{"formula": "alpha-Al2O3", "sg": "R-3c, rhombohedral", "case": "oxygen–gallium complex (O_i–Ga_Al), charge -2, atom: Al with 7 O at 1.83 to 2.36 Å, 1.9 Å from the defect", "xc": "r2SCAN", "ground-state q_Bader(Al) [e]": 2.52, "defect-induced change in the Bader charge on aluminum [e]": 0.00}